Computed values

Q: What does DFT (r2SCAN) give for Cu1 La1 O3 in P4/mbm?
A: The number of electrons in occupied 2p states per O atom is 4.9 and the DOS-weighted average of E − E_VBM over occupied O 2p states is -2.85 eV.

Task: estimate the DFT (r2SCAN) result for Hf1 Na2 Pb3 S6 in C2/m.
Answer: number of electrons in occupied 6s states per Pb atom 1.9, DOS-weighted average of E − E_VBM over occupied Pb 6s states -7.26 eV, number of electrons in occupied 6p states per Pb atom 1.5, number of electrons in occupied 5d states per Hf atom 2.5, number of electrons in occupied 3p states per S atom 4.8 and DOS-weighted average of E − E_VBM over occupied S 3p states -2.62 eV

Q: What does DFT (r2SCAN) give for Br1 Hg4 In1 in P1̄?
A: The number of electrons in occupied 5d states per Hg atom is 10, the Hg 5d-band center vs. EF (occupied states) is -7.16 eV, the number of electrons in occupied 5s states per In atom is 1.9, the In 5s-band center vs. EF (occupied states) is -4.63 eV, the number of electrons in occupied 5p states per In atom is 1.7 and the number of electrons in occupied 4p states per Br atom is 5.5.

Q: What does DFT (r2SCAN) give for SrCuCmS₃ in Cmcm?
A: The number of electrons in occupied 3d states per Cu atom is 9.7, the DOS-weighted average of E − E_VBM over occupied Cu 3d states is -1.78 eV, the Cm 6d electron count per atom (filled states) is 2.0, the Cm 5f electron count per atom (filled states) is 7.2, the center of gravity of occupied Cm 5f states relative to the valence band edge Ev is -2.56 eV and the number of electrons in occupied 3p states per S atom is 4.9.